Calculated properties

At the rev-vdW-DF2//r2SCAN+rVV10 level, the reaction O-H* + Ru(PhEt)(Et-chd) → O-Ru(PhEt)(Et-chd·H)* (Ru(PhEt)(Et-chd) = (1-ethyl-1,4-cyclohexadiene)(ethylbenzene)ruthenium) at a full inhibitor layer of (dimethylamino)trimethylsilane (bound by SiMe3(NMe2) + H* → SiC3H9* + C2H7N; 2.8 per nm²) on amorphous SiO2 with 4.1 OH per nm² (1.45 nm² cell) (remark: not checked against measurements; a higher saddle may lie on the way; a spectator ligand has slipped on or left its metal; an unconfirmed saddle; crowded by its periodic images; one patch of a glass that a learned potential made; the slab has a lower form) shows a surface reaction barrier starting from the adsorbed state of 3.86 eV.
At the HSE06-D3(BJ)//r2SCAN+rVV10 with a ωB97M-V cluster correction level, the etch step (*Si)(*SiH)2SiH + HF(g) → (*Si)(*SiH)2SiF + H2(g) (HF replacing H) on H-terminated Si(110) (one H per surface Si atom) (supercell cross-section 1.25 nm²) (remark: r2SCAN+rVV10 missed its lab check on barriers) shows an E_act (adsorbed reactants → TS) of 1.52 eV, a relative TS energy (separated reactants = 0) of 1.41 eV and a backward activation energy E_a,b (adsorbed products as reference) of 2.39 eV.
According to rev-vdW-DF2//r2SCAN+rVV10, the reaction PhCOOH → C7H5O2* + H* (by O-H scission; PhCOOH = benzoic acid) on amorphous Al2O3 surface bearing 7.2 OH groups per nm² (simulation cell cross-section 1.11 nm²) (remark: r2SCAN+rVV10 missed its lab check on barriers; includes a surface proton's move; one patch of a glass that a learned potential made; other bonds change too; the slab has a lower form) has a surface reaction barrier starting from the adsorbed state of 0.29 eV.
At the HSE06-D3(BJ)//r2SCAN+rVV10 level, the reaction H* + H* → H2(g) (recombinative desorption) at two neighbouring rebonded atoms at a step's foot (Si-H and Ge-H) on otherwise uncovered (2×1) Si(001) with SB steps in the rebonded configuration (periodic surface cell, 4.73 nm²) (remark: r2SCAN+rVV10 missed its lab check on barriers; a structure isn't fully relaxed; the steps were kept buckled, though a level form with spins is lower in some methods) shows an energy barrier of 1.83 eV and an energy barrier of the reverse surface reaction, from adsorbed products of 0.19 eV.
At the r2SCAN+rVV10 level, the reaction RuO4 → RuO3* + O* (with further changes of bonds, opening one of the surface's Si-N bonds) on amorphous Si3N4 with F and NH surface densities of 4.3 and 4.3 nm⁻², respectively (simulation cell cross-section 1.16 nm²) (remark: this method missed its lab check on barriers; a higher saddle may lie on the way; an unconfirmed saddle; its edge-sharing tetrahedra may be unusually reactive; one patch of a glass that a learned potential made; the slab has a lower form) shows a surface reaction barrier starting from the adsorbed state of 0.97 eV and an E_TS − E(separated reactants) of 0.40 eV.